Simulation summary

compound	symmetry	case	functional	remark	result	expt.
HfZrN2	R-3m	-	r2SCAN meta-GGA	-	E_form -1.92 eV per atom	-
Dy4Se7	P-4m2	neutral Se vacancy	r2SCAN meta-GGA	4f moments left out	vacancy-induced change in total magnetic moment 0.00 μ_B	-
BaAg2MnV2O8 (0001) surface	P-3, no. 147	-	r2SCAN+U	may be polar	γ_surf 1.46 J/m^2	-
double perovskite Sr2LuSbO6	P21/c, no. 14	non-spin-polarized	r2SCAN meta-GGA	-	volume per atom 13.7 Å3/atom	-
Ag2ZrBr6	R-3	-	r2SCAN+rVV10	-	E_form -1.07 eV per atom	-
B2 ZrCo	-	-	r2SCAN meta-GGA	-	theoretical density 7.55 g/cc; cohesion energy 5.53 eV per atom; total density of states (TDOS) at EF 0.525 per eV per atom	density = 7.7 g/cm³
Ti4TaC4	C2/m, no. 12	-	r2SCAN meta-GGA	-	surface energy weighted by Wulff facet area fractions 2.09 J/m^2; proportion of the equilibrium particle surface occupied by the dominant facet type 64 %; flatness of the equilibrium crystal habit 1.06; degree of elongation of the equilibrium particle shape 1.05; degree of sphericity of the equilibrium crystal habit 0.83; ΔEf (5 nm particle) -0.732 eV per atom	-
coesite (SiO2)	C2/c	-	GW (G0W0@r2SCAN)	-	calculated band gap 9.54 eV	SiO2 (quartz, P3121): band gap = 9.0 eV (approximate)